GFN1-xTB (tight binding) gives Ti3NiS6 (titanium nickel sulfide) (R-3) (-3% uniaxial strain along [1-100]) (remark: doubtful: it relaxed to a cell whose proportions differ from the given one's by over 8%) an average DOS within approximately ±0.2 eV of the Fermi level of 2.036 states/eV per atom, a total energy per atom referenced to zero strain of 3.449 meV atom⁻¹ and a uniaxial stress (tension positive) of -2.428 GPa. DFT-HSE06 gives cesium nickel trifluoride (Pm-3m) (remark: not the ground state) a theoretical band gap Eg of 5.29 eV. DFT-r2SCAN gives Sr2TeSe2 (I4/mmm) (at 2 GPa) an orientationally averaged effective hole mass (harmonic average) of 0.543 m₀. DFT-HSE06 predicts that ordered Ga0.2Al0.8As (I-4m2) has a bulk modulus K of 75 GPa. DFT-r2SCAN predicts that Sr2BiNbO6 (C2/m) has a formation energy from the elements of -2.73 eV/atom. MACE-MPA-0 (machine-learned potential) predicts that SnPt3S8 (tin platinum sulfide) (C2/m) (remark: doubtful: it includes the strain energy of another functional's geometry) has a formation energy from the elements of -0.34 eV/atom. DFT-PBEsol gives Cd2IrO4 (P2/m) (on the lattice of Mn2IrO4) a bulk modulus K of 232 GPa. DFT-r2SCAN gives GaHf4GeSi2 (P-6m2) an average DOS within approximately ±0.2 eV of the Fermi level of 0.423 states/eV per atom, a polycrystalline shear modulus in the Voigt-Reuss-Hill approximation of 40.54 GPa, a Young's modulus (Voigt–Reuss–Hill average) of 108.6 GPa, a C11 of 127.1 GPa, a C12 of 91.04 GPa and a C13 of 105.7 GPa. DFT-PBEsol predicts that intermetallic Li3YBi2 (P-3m1) has a formation energy from the elements of -0.72 eV/atom. DFT-PBEsol predicts that MnGe2 (manganese germanide) (I4/mcm) has a crystal density of 7.861 g/cm3, a nearest-neighbor distance averaged over all atoms of 2.509 Å, an a of 5.855 Å, a lattice parameter c of 4.935 Å and a mean Mn-site bond distance (CN = 10) of 2.518 Å. RPA@r²SCAN predicts that AuPF6 (F-43m) (remark: doubtful: it includes the strain energy of another functional's geometry) has a total energy with respect to the Fm-3m structure of -29.39 meV atom⁻¹. MACE-MPA-0 (machine-learned potential) gives intermetallic Mg5PdIn (P4/mmm) a C44 of 29.88 GPa, a Poisson's ratio (Hill) of 0.279, a speed of sound (longitudinal, polycrystalline) of 4.407 km/s, a transverse acoustic velocity vT in polycrystalline form of 2.441 km/s and a ΘD (elastic) of 290.1 K.